Calculated properties

When BeGa2Te4 (I-4) is calculated with PET-OMat-S+D3(BJ) (machine-learned potential), the V/N is 27.9 Å3/atom.

When a 2D slab of In2SeS (two monolayers stacked with a 180° twist, sulfur above selenium) is calculated with HSE06@PBE, the calculated minimum vertical band gap is 2.077 eV.

When VPt (P4/mmm) is calculated with SevenNet-l3i5 (machine-learned potential), the ΔE_f is -0.56 eV/atom.

We ran r2SCAN+SOC on Ta4W2TiAl (P4/mmm) (1/1 SL) and found that its ΔE_f is -0.08 eV/atom.